DFT results

wurtzite AlAs, neutral H in an interstitial position, supercell size: 36 atoms
functional: r2SCAN meta-GGA
remark: doubtful
net spin magnetization integrated over the cell: 0.368 Bohr magnetons
maximum spin magnetic moment on a single atom: 0.029 Bohr magnetons

Cd2 S3 Te2 Zn3 (R3m, #160), substitutional Cl on the Te site (site 2 of 2), 1-in-8 replacement
functional: DFT-LDA
calculated energy gap between occupied and unoccupied states: 0.000 eV

Nb, slab cut parallel to the (001) plane, thickness: approx. 10 Å
functional: PW91
work function φ: 3.16 eV

beta-Cu₂HgI₄(101) surface (I4̄2m, #121), 5.6-Å-thick slab
functional: DFT (PBE)
average nearest-neighbor distance: 2.586 Å
slab thickness d between the centres of the outermost atoms: 4.465 Å
min. internuclear distance: 2.540 Å